Simulation summary

rhombohedral LaNi2Si (R-3m) | r²SCAN | 300 K resistivity of 8-nm-wide square nanowires calculated with the r²SCAN functional: 20.5 μΩ·cm
CoNiSi4 (R-3m) | r²SCAN | 300 K resistivity of 8-nm-wide square nanowires calculated with the r²SCAN functional: 19.8 μΩ·cm
CaCu5-type LaCu5 (P6/mmm) | r²SCAN | 300 K resistivity of 8-nm-wide square nanowires calculated with the r²SCAN functional: 19.3 μΩ·cm
LiHf2Al5 (Pbam) | r²SCAN | 300 K resistivity of 8-nm-wide square nanowires calculated with the r²SCAN functional: 24.5 μΩ·cm